Computed values

VP4 [C2/c], (010) surface, ending in 2 P over 2 P and V | r2SCAN meta-GGA | calculated surface bandgap E_g 0.00 eV
Ag₂SiS₃ [P2₁/c, no. 14], (0 1 0)-oriented surface, top layer Ag, then S, half a layer of S, S, Si and Ag | r2SCAN meta-GGA | calculated surface bandgap E_g 1.85 eV
SbSe2 [C2/m], (31-2) surface, ending in Se over Se, Se and SbSe | r2SCAN+rVV10 | calculated surface bandgap E_g 0.89 eV
Sr₆YGa(BO₃)₆ [R3̄, no. 148], (32̄1̄2)-oriented surface, top layer O, then O and 2 O | r2SCAN meta-GGA | calculated surface bandgap E_g 4.23 eV
CuC₄N₂H₄Cl₂ [C2/m, no. 12], (2 0 1̄)-oriented surface, top layer 2 H, then 2 C | r2SCAN+rVV10 | calculated surface bandgap E_g 1.28 eV
LiGdCl₄ [I4₁/a, no. 88], (0 0 1)-oriented surface, top layer 2 Cl, then LiGd | r2SCAN meta-GGA | calculated surface bandgap E_g 3.39 eV
zirconium nitride fluoride (ZrNF) [P2₁/c, no. 14], (0 1 1)-oriented surface, top layer F, then ZrN₂ | r2SCAN meta-GGA | calculated surface bandgap E_g 2.57 eV
rhombohedral indium oxide, (011̄2)-oriented surface, top layer O, then In | r2SCAN meta-GGA | calculated surface bandgap E_g 1.46 eV